Computed values

crystal, space group, method, result
FeTiGe, "I4/mmm, tetragonal", r2SCAN meta-GGA, interband ε2 (0.5 eV) 43; interband ε2 (0.75 eV) 39; interband ε2 (1 eV) 33; interband ε2 (1.25 eV) 29; interband ε2 (1.5 eV) 23; interband ε2 (2 eV) 20
Zr₂SbS, "R3m, rhombohedral", r2SCAN meta-GGA, interband ε2 (3 eV) 13; interband ε2 (5 eV) 7.5